HISS run on Pt7Cu (Fm-3m) finished: near-Fermi-level density of states (DOS, window half-width ≈ 0.4 eV) = 0.762 states/eV per atom
r²SCAN run on Ba4Zn3 (R-3m) finished: near-Fermi-level density of states (DOS, window half-width ≈ 0.4 eV) = 1.000 states/eV per atom